Within r2SCAN, with faces that a learned potential relaxed and DFT didn't, Ta3Ga2 (P4/mbm) is found to have a formation energy of a 5 nm nanoparticle from MLIP-relaxed slabs (no DFT relaxation) of -0.019 eV atom⁻¹. Within r2SCAN, with faces that a learned potential relaxed and DFT didn't, orthorhombic perovskite TiCaO3 is found to have a formation energy of a 5 nm nanoparticle from MLIP-relaxed slabs (no DFT relaxation) of -3.331 eV atom⁻¹. NbZrN2 (P4/mmm, tetragonal) (face: (0 0 1)) was studied in r2SCAN, with faces that a learned potential relaxed and DFT didn't, where its formation energy of a 5 nm nanoparticle from MLIP-relaxed slabs (no DFT relaxation) equals -1.320 eV atom⁻¹. Within r2SCAN, with faces that a learned potential relaxed and DFT didn't, Ni3HfSi2 (C2/m, monoclinic) is found to have a formation energy of a 5 nm nanoparticle from MLIP-relaxed slabs (no DFT relaxation) of -0.490 eV atom⁻¹. Within r2SCAN, with faces that a learned potential relaxed and DFT didn't, Bi2O2Te (I4/mmm) (face: (0 0 1)) is found to have a formation energy of a 5 nm nanoparticle from MLIP-relaxed slabs (no DFT relaxation) of -0.862 eV atom⁻¹. half-Heusler BiPdY was studied in r2SCAN, with faces that a learned potential relaxed and DFT didn't, where its formation energy of a 5 nm nanoparticle from MLIP-relaxed slabs (no DFT relaxation) equals -0.800 eV atom⁻¹. In3CuSe5 (P1, triclinic) was studied in r2SCAN+rVV10, with faces that a learned potential relaxed and DFT didn't, where its formation energy of a 5 nm nanoparticle from MLIP-relaxed slabs (no DFT relaxation) equals -0.475 eV atom⁻¹. ZnGeTeO6 (P312, trigonal) was studied in r2SCAN, with faces that a learned potential relaxed and DFT didn't, where its formation energy of a 5 nm nanoparticle from MLIP-relaxed slabs (no DFT relaxation) equals -1.322 eV atom⁻¹. Within r2SCAN, with faces that a learned potential relaxed and DFT didn't, MgFeGaO4 (Imma) is found to have a formation energy of a 5 nm nanoparticle from MLIP-relaxed slabs (no DFT relaxation) of -2.043 eV atom⁻¹. Hf5Sc5Si6 (Amm2, orthorhombic) was studied in r2SCAN, with faces that a learned potential relaxed and DFT didn't, where its formation energy of a 5 nm nanoparticle from MLIP-relaxed slabs (no DFT relaxation) equals -0.470 eV atom⁻¹. Within r2SCAN+rVV10, with faces that a learned potential relaxed and DFT didn't, In9Ni2Ba (P6/mmm, hexagonal) (face: (0 0 1)) is found to have a formation energy of a 5 nm nanoparticle from MLIP-relaxed slabs (no DFT relaxation) of -0.147 eV atom⁻¹. Within r2SCAN+rVV10, with faces that a learned potential relaxed and DFT didn't, In4SnTe7 (Pmn21) is found to have a formation energy of a 5 nm nanoparticle from MLIP-relaxed slabs (no DFT relaxation) of -0.239 eV atom⁻¹.